Computed values

Calculations on Ni6PtO8 (Fm-3m) with DFT (r2SCAN) yield a density of 7.61 g/cm³ and a cohesive energy of 4.79 eV/atom.
Calculations on Ir$_{3}$Sn$_{4}$I$_{2}$ (No. 164) with DFT (r2SCAN) yield a density of 9.26 g/cm³, a cohesive energy of 4.28 eV/atom and a states at Fermi level of 0.415 per eV per atom.
With DFT (r2SCAN), we obtain for Na$_{2}$Pb$_{2}$TeSe$_{2}$ (No. 166) a density of 6.00 g/cm³, an energy above competing phases of 23 meV/atom and a cohesive energy of 3.02 eV/atom.
With r2SCAN+D4, we obtain for HfMo$_{6}$S$_{14}$Br$_{6}$Cl$_{6}$ (No. 166) a density of 3.67 g/cm³ and an energy above competing phases of 24 meV/atom.
With r2SCAN+rVV10, we obtain for La7BiO12 (R-3) a density of 6.29 g/cm³, an energy above competing phases of 63 meV/atom and a cohesive energy of 6.70 eV/atom.
With DFT (r2SCAN), we obtain for GdLuO$_{3}$ (No. 148) a density of 8.71 g/cm³, an energy above competing phases of 49 meV/atom and a cohesive energy of 7.09 eV/atom.
Calculations on LaRhSi (No. 129) with DFT (r2SCAN) yield a density of 6.78 g/cm³, a cohesive energy of 5.68 eV/atom and a states at Fermi level of 0.166 per eV per atom.
With r2SCAN+rVV10, we obtain for Ag$_{3}$(BF$_{4}$)Te (No. 198) a density of 6.11 g/cm³, an energy above competing phases of 0 meV/atom and a cohesive energy of 4.15 eV/atom.
Calculations on L12 Ag$_{3}$In with DFT (r2SCAN) yield a density of 9.92 g/cm³, an energy above competing phases of 13 meV/atom, a cohesive energy of 2.79 eV/atom and a states at Fermi level of 0.29 per eV per atom.
With DFT (r2SCAN), we obtain for MgAl$_{12}$ (No. 148) a density of 2.72 g/cm³, an energy above competing phases of 14 meV/atom, a cohesive energy of 3.44 eV/atom and a states at Fermi level of 0.35 per eV per atom.
With DFT (r2SCAN), we obtain for Ca$_{2}$MoRe$_{2}$O$_{12}$ (No. 15) a density of 5.06 g/cm³, an energy above competing phases of 25 meV/atom and a cohesive energy of 5.82 eV/atom.
Calculations on YScWN4 (Pnma) with DFT (r2SCAN) yield a density of 6.20 g/cm³, an energy above competing phases of -9 meV/atom and a cohesive energy of 6.54 eV/atom.
With r2SCAN+U, we obtain for Sr$_{10}$Fe$_{5}$WMo$_{4}$O$_{30}$ (No. 2) a density of 5.91 g/cm³ and an energy above competing phases of 2 meV/atom.
With DFT (r2SCAN), we obtain for Ti13Re3Pt16N6 (Pm-3m) (no spin) a density of 14.23 g/cm³, a cohesive energy of 6.42 eV/atom and a states at Fermi level of 0.737 per eV per atom.
With DFT (r2SCAN), we obtain for Sn4Nb8W5O39 (P4) a density of 5.88 g/cm³, an energy above competing phases of 26 meV/atom and a cohesive energy of 6.31 eV/atom.
With DFT (r2SCAN), we obtain for LuSc$_{3}$As$_{4}$ (No. 221) a density of 5.97 g/cm³, an energy above competing phases of 14 meV/atom, a cohesive energy of 5.08 eV/atom and a states at Fermi level of 0.10 per eV per atom.